DFT results

1. the aqueous cleavage of the Si-O bond of Si(OH)2F-OSi(OH)3 (a cluster model of SiO2) by HF2⁻, 3 further explicit waters, etchant at 1 mol/L, associative path: DLPNO-CCSD(T)/CBS//B3LYP-D4 plus ωB97M-V/SMD solvation (remark: this method missed its lab check) Gibbs energy barrier at 25 °C (largest rise from the reactants or any minimum reached first) 37.5 kJ/mol, log10 of the Eyring rate per bond in s⁻¹ (25 °C, 1 mol/L of etchant) 6.2
2. gaseous NbO2Cl, name: chlorodioxoniobium: ωB97X-D3(BJ) Hirshfeld charge on the Nb atom 1.05 e, Hirshfeld charge on each O atom -0.40 e, Hirshfeld charge on the Cl atom -0.25 e
3. beta-silicon nitride (P63/m), Ca at an interstitial site (Ca_i), at the energy minimum of the migration path: PBEsol (remark: not checked against measurements) lowest principal value of the elastic dipole (positive if it expands the crystal) (charge +2, Fermi level at the valence band top) -2.7 eV, middle principal value of the elastic dipole (positive if it expands the crystal) (charge +2, Fermi level at the valence band top) 10.4 eV, highest principal value of the elastic dipole (positive if it expands the crystal) (charge +2, Fermi level at the valence band top) 10.4 eV
4. gaseous 1,4-di-tert-butyl-1,4-diazabutadiene (tBu-dad), C atom (bonded to N and 3 C; one of 2 alike), single molecule in vacuum: HSE06 ΔSCF on r²SCAN+rVV10 geometries core-level C 1s binding energy (from the vacuum level, calibrated to one measured line) 291.36 eV, core-level C 1s binding-energy shift (relative to C bonded to 4 H in gaseous CH4) 0.52 eV
5. diamond cubic silicon, substitutional Ti dopant (Ti_Si), charge -1, spin 1/2, about D2d symmetry, nucleus: Si with 3 Si at 2.33 to 2.34 Å and 1 Ti at 2.50 Å, 2.5 Å from the atom with the most spin, mean of 4 alike: DD-PBE0 on HSE06 geometries (remark: sensitive to the k-mesh) net spin on the atom (in its Voronoi cell) 0.014 electrons
6. wurtzite aluminum nitride, Zn-H pair (Zn_Al–H_i), lowest-energy structure taken separately for each charge: HSE06 (remark: not checked against measurements) change in formation energy at a hydrostatic volume change of -1.5% (charge +1, Fermi level at the valence band top) 176 meV, change in formation energy at a hydrostatic volume change of +1.5% (charge +1, Fermi level at the valence band top) -173 meV, change in formation energy at -2% biaxial strain in the (001) plane (charge +1, Fermi level at the valence band top) 24 meV, change in formation energy at -1% strain under uniaxial stress along [100] in the most favourable orientation (charge +1, Fermi level at the valence band top) -29 meV, change in formation energy at +1% strain under uniaxial stress along [100] in the most favourable orientation (charge +1, Fermi level at the valence band top) -43 meV
7. reaction MoH2Cp2* → MoH2(cyclo[CCHCHCHCH])(Cp)* + H* on Si-terminated tetragonal MoSi2(112) precovered with 15.7 Si per nm², 1.65 nm² of surface per periodic cell: RPBE//rev-vdW-DF2 (remark: the barrier may be far too high, as the path may not begin at the reactant's lowest pose; the surface itself rearranges; the layer rearranges into a lower form than its reference; the search may have missed a lower arrangement of the layer; the layer is metastable) energy of the transition state relative to the gas-phase reactant 1.76 eV
8. OH-terminated amorphous HfO2 (6.7 OH nm⁻²), (cyclopentadienyl)tris(dimethylamido)hafnium adsorbed on a full inhibitor layer of iodoethane (bound by EtI → C2H5* + I*; 1.7 per nm²), less one molecule per cell,, cell footprint 1.19 nm²: r²SCAN+rVV10 (remark: one patch of a glass that a learned potential made) shortest distance from the molecule's C to the surface's Hf 3.19 Å, height of the precursor's Hf above the undisturbed layer's top heavy atom 0.2 Å, net Bader charge of the adsorbed molecule 0.00 e
9. Kr–Cd pair (neutral atoms, isolated), lowest-energy state found, μ > 0 for Cd(δ+) polarity: scalar-relativistic r²SCAN dipole moment (0.7 Å apart) -4.09 D, dipole moment (0.8 Å apart) -3.03 D, dipole moment (0.9 Å apart) -2.63 D, dipole moment (1 Å apart) -2.84 D, dipole moment (1.1 Å apart) -3.21 D, dipole moment (1.2 Å apart) -3.60 D
10. Ta-site Ir in amorphous Ta50N32O18, mean across local environments, one per site: PBEsol on r²SCAN geometries (remark: not checked against measurements; a learned potential made the glass) substitution energy (against bulk Ir and bulk Ta) 1.53 eV
11. α-aluminium oxide, Ru at an interstitial site (Ru_i), total spin moment of 1 μB in the +1 charge state and 2 μB in the 0 charge state: HSE06 (remark: the spin is unsure; such energies were too low in their lab check) vertical emission energy if radiative (electron capture at charge +1) 0.25 eV, vertical photoionization energy (electron release from charge 0) 3.51 eV, vertical emission energy if radiative (hole capture at charge 0) 4.61 eV, vertical photoionization energy (hole release from charge +1) 7.86 eV
12. O⁻ + V(NH2) dissociation channel of isolated VO(NH2)⁻: ωB97M-V//ωB97X-D3(BJ) (remark: not checked against measurements; unsure, as CCSD(T) disagrees) dissociation energy at 0 K 5.87 eV